First-principles data

Q: What does PET-OMat-S (machine-learned potential) give for AlPbPd$_{6}$ [Amm2, orthorhombic] (remark: without LO-TO splitting)?
A: The highest optical phonon frequency at Γ is 217 cm⁻¹.